Computed values

Formula & Space group & System & experiment & Method & Result \\
\hline
SrCu$_2$GeSe$_4$ & P3$_2$21, no. 154 & - & SrCu2GeSe4 (orthorhombic, Ama2): density 5.279 g/cm³ (single crystal, from X-ray cell) & r2SCAN & density 5.192 g/cm³; mean distance to the nearest neighbour 2.491 Å; lattice constant a 6.455 Å; lattice constant c 16.04 Å; mean distance from the Se site to its 3 nearest neighbours 2.410 Å \\
Zr$_3$NbMg$_2$C$_2$ & P3m1, no. 156 & - & - & r2SCAN & density 4.980 g/cm³; mean distance to the nearest neighbour 2.498 Å; lattice constant a 3.293 Å; lattice constant c 15.60 Å; mean distance from the Mg site to its 12 nearest neighbours 3.287 Å \\
MoPt5Cu4 & P4/mmm & - & - & r2SCAN & density 15.95 g/cm³; mean distance to the nearest neighbour 2.648 Å; lattice constant a 2.762 Å; lattice constant c 18.08 Å; mean distance from the Mo site to its 12 nearest neighbours 2.745 Å \\
Al$_5$N$_2$As$_2$Sb & R3m, no. 160 & - & - & r2SCAN & density 3.921 g/cm³; mean distance to the nearest neighbour 2.146 Å; lattice constant a 3.691 Å; lattice constant c 46.80 Å; mean distance from the Al site to its first shell of neighbours 2.242 Å \\
MgZrIrCo & P4/nmm, no. 129 & - & - & r2SCAN & density 9.507 g/cm³; mean distance to the nearest neighbour 2.725 Å \\
PtAg$_2$Sn$_4$ & C2/m, no. 12 & - & - & r2SCAN & density 9.313 g/cm³; mean distance to the nearest neighbour 2.739 Å; lattice constant a 13.07 Å; lattice constant b 4.342 Å; lattice constant c 5.716 Å; β of the conventional cell 103.2 ° \\
Sn$_6$H$_{12}$N$_3$OP & R3m, no. 160 & - & - & HSE06+D3 & density 3.395 g/cm³; mean distance to the nearest neighbour 1.732 Å; lattice constant a 12.32 Å; lattice constant c 9.075 Å; mean distance from the Sn site to its 2 nearest neighbours 1.708 Å \\
tetragonal YbSb2O4I & P4/mmm, #123 & - & - & r2SCAN & density 7.607 g/cm³; mean distance to the nearest neighbour 2.304 Å; lattice constant a 3.753 Å; lattice constant c 9.413 Å; mean distance from the Sb site to its 4 nearest neighbours 2.085 Å \\
BaCaMg$_4$As$_4$ & Cmme, no. 67 & - & - & r2SCAN & density 3.874 g/cm³; mean distance to the nearest neighbour 2.787 Å; lattice constant a 6.028 Å; lattice constant b 13.57 Å; lattice constant c 12.04 Å; mean distance from the As site to its 4 nearest neighbours 2.657 Å \\
Tl$_2$PdO$_2$ & Immm, no. 71 & - & - & PBEsol & density 10.88 g/cm³; mean distance to the nearest neighbour 2.332 Å; lattice constant a 3.109 Å; lattice constant b 5.815 Å; lattice constant c 9.237 Å; mean distance from the Tl site to its 17 nearest neighbours 3.216 Å \\
LiYI4 & P-1 & - & - & r2SCAN+D3(BJ) & density 4.507 g/cm³; mean distance to the nearest neighbour 2.965 Å; lattice constant a 8.560 Å; lattice constant b 9.567 Å; lattice constant c 12.12 Å \\
Mg4Cd2STe5 & P3m1 & - & - & r2SCAN & density 5.378 g/cm³; mean distance to the nearest neighbour 2.915 Å; lattice constant a 4.167 Å; lattice constant c 20.37 Å; mean distance from the Cd site to its 6 nearest neighbours 2.967 Å \\
GaSe$_3$ & Cmcm, no. 63 & - & - & r2SCAN+D3(BJ) & density 5.527 g/cm³; mean distance to the nearest neighbour 2.635 Å; lattice constant a 3.699 Å; lattice constant b 27.02 Å; lattice constant c 3.687 Å; mean distance from the Ga site to its 9 nearest neighbours 3.022 Å \\
Ga$_2$P$_2$SnO$_8$ & P$\bar{3}$, no. 147 & - & - & r2SCAN+rVV10 & density 3.934 g/cm³; mean distance to the nearest neighbour 1.695 Å; lattice constant a 4.953 Å; lattice constant c 8.903 Å; mean distance from the Ga site to its 10 nearest neighbours 2.936 Å \\
Co$_2$Ag & I4/mmm, no. 139 & - & - & PBEsol & density 9.934 g/cm³; mean distance to the nearest neighbour 2.442 Å; lattice constant a 2.664 Å; lattice constant c 10.64 Å; mean distance from the Co site to its 12 nearest neighbours 2.574 Å \\
HfNb$_6$P$_4$ & P$\bar{6}$m2, no. 187 & - & - & r2SCAN & density 7.937 g/cm³; mean distance to the nearest neighbour 2.568 Å; lattice constant a 7.817 Å; lattice constant c 3.399 Å; mean distance from the Nb site to its first shell of neighbours 2.750 Å \\
CePt$_4$In & F$\bar{4}$3m, no. 216 & +1% biaxial strain in the (001) plane & - & r2SCAN & density 15.40 g/cm³; mean distance to the nearest neighbour 2.831 Å; shortest distance from Ce to its first shell of neighbours 3.139 Å; longest distance from Ce to its first shell of neighbours 3.310 Å; strain normal to the (001) plane -1.144 % \\
Pb$_3$AsO$_4$F$_3$ & P1, no. 1 & - & - & PBEsol & density 6.591 g/cm³; mean distance to the nearest neighbour 2.019 Å; lattice constant a 4.595 Å; lattice constant b 7.078 Å; lattice constant c 7.440 Å; mean distance from the Pb site to its 3 nearest neighbours 2.370 Å \\
In$_2$SnSe & Pmm2, no. 25 & - & - & r2SCAN & density 5.340 g/cm³; mean distance to the nearest neighbour 2.779 Å \\
ZrPdNiAl & P$\bar{6}$m2, no. 187 & - & - & r2SCAN & density 7.430 g/cm³; mean distance to the nearest neighbour 2.574 Å; lattice constant a 4.175 Å; lattice constant c 8.391 Å; mean distance from the Zr site to its first shell of neighbours 2.872 Å \\
ScBiO3 & P-1 & - & - & r2SCAN & density 6.841 g/cm³; mean distance to the nearest neighbour 2.115 Å; lattice constant a 6.479 Å; lattice constant b 6.850 Å; lattice constant c 7.374 Å; mean distance from the O site to its first shell of neighbours 2.270 Å \\
BeMg$_3$S$_2$Te$_2$ & R3m, no. 160 & - & - & PBEsol & density 3.340 g/cm³; mean distance to the nearest neighbour 2.401 Å; lattice constant a 4.117 Å; lattice constant c 40.78 Å; mean distance from the Mg site to its 4 nearest neighbours 2.581 Å \\
Ru3IrCo3 & R3m & - & - & PBEsol & density 12.91 g/cm³; mean distance to the nearest neighbour 2.525 Å; lattice constant a 2.615 Å; lattice constant c 43.80 Å; mean distance from the Ir site to its 12 nearest neighbours 2.652 Å \\
TiCr$_2$Co$_9$ & P4/mmm, no. 123 & - & - & r2SCAN & density 9.005 g/cm³; mean distance to the nearest neighbour 2.404 Å; lattice constant a 3.471 Å; lattice constant c 10.44 Å; mean distance from the Co site to its 12 nearest neighbours 2.457 Å \\
La$_2$FeAlO$_6$ & P4/mmm, no. 123 & - & - & r2SCAN & density 6.614 g/cm³; mean distance to the nearest neighbour 2.058 Å; lattice constant a 5.446 Å; lattice constant c 3.865 Å; mean distance from the Fe site to its 6 nearest neighbours 1.966 Å \\
YV$_2$Co$_2$ & I4/mmm, no. 139 & - & - & PBEsol & density 6.797 g/cm³; mean distance to the nearest neighbour 2.461 Å; lattice constant a 3.991 Å; lattice constant c 9.470 Å; mean distance from the V site to its 4 nearest neighbours 2.309 Å \\
Ti2SnHfS8 & P3m1 & - & - & r2SCAN+rVV10 & density 4.276 g/cm³; mean distance to the nearest neighbour 2.490 Å; lattice constant a 3.538 Å; lattice constant c 23.26 Å; mean distance from the Hf site to its 6 nearest neighbours 2.519 Å \\
TaWPtS$_6$ & Cm, no. 8 & - & - & r2SCAN+D3(BJ) & density 7.283 g/cm³; mean distance to the nearest neighbour 2.389 Å; lattice constant a 11.97 Å; lattice constant b 3.347 Å; lattice constant c 10.22 Å; β of the conventional cell 123.1 ° \\
Ta2Re2S6TeSe & Cm & - & - & r2SCAN & density 7.333 g/cm³; mean distance to the nearest neighbour 2.444 Å; lattice constant a 11.80 Å; lattice constant b 6.503 Å; lattice constant c 8.874 Å; β of the conventional cell 131.1 ° \\
Mg6Pt2Ag & P-3m1 & - & - & r2SCAN & density 6.751 g/cm³; mean distance to the nearest neighbour 2.702 Å; lattice constant a 4.607 Å; lattice constant c 8.617 Å; mean distance from the Pt site to its 14 nearest neighbours 3.019 Å \\
Pt$_4$AuNi$_5$ & P4/mmm, no. 123 & - & - & PBEsol & density 16.24 g/cm³; mean distance to the nearest neighbour 2.603 Å; lattice constant a 2.696 Å; lattice constant c 17.88 Å; mean distance from the Au site to its 12 nearest neighbours 2.683 Å \\
InCu$_5$Sn$_2$ & Pmm2, no. 25 & - & - & r2SCAN & density 8.566 g/cm³; mean distance to the nearest neighbour 2.610 Å; lattice constant a 4.231 Å; lattice constant b 6.221 Å; lattice constant c 4.935 Å; mean distance from the In site to its 12 nearest neighbours 3.025 Å \\